crystal, space group, system, theory, remark, result
NbAlW10, P-1, -, r²SCAN, -, density of states within about 0.4 eV of the Fermi level 0.509 states/eV per atom
Hf₄S₉TeZr, P3m1, uniaxial [112̄0] strain of +1.5%, HSE06+D3(BJ), -, "density of states within about 0.4 eV of the Fermi level 0.150 states/eV per atom; energy relative to the unstrained cell 1.996 meV/atom; uniaxial stress, positive in tension 1.986 GPa"
P₅Ta₃, Cmcm, -1.5% (010) biaxial strain, vdW-DF-cx, -, density of states within about 0.4 eV of the Fermi level 0.552 states/eV per atom
Nb10GaGe, C2/m, -, vdW-DF-cx, -, density of states within about 0.4 eV of the Fermi level 0.880 states/eV per atom
MnRu, Pmma, -, r²SCAN, -, density of states within about 0.4 eV of the Fermi level 1.039 states/eV per atom; highest zone-centre vibration of the computed cell 281.4 cm⁻¹
Fe₄S₄Ti, I4/m, -, r²SCAN, doubtful, density of states within about 0.4 eV of the Fermi level 0.421 states/eV per atom; spin polarisation near the Fermi level -55.98 %; highest zone-centre vibration of the computed cell 353.4 cm⁻¹; largest spin moment on one atom 3.103 μB; energy of mixing from Ti5S4 and Fe5S4 in the I4/m structure -2.492 meV/atom
HfSe₃TeW, P3m1, constrained to the WTiSe₃Te lattice, r2SCAN+rVV10, -, density of states within about 0.4 eV of the Fermi level 0.349 states/eV per atom
AlCW₄, I422, -, HSE06, -, density of states within about 0.4 eV of the Fermi level 0.429 states/eV per atom; highest zone-centre vibration of the computed cell 539.2 cm⁻¹